Computed values

LaAgOS in Pcca / r²SCAN / calculated band gap 2.74 eV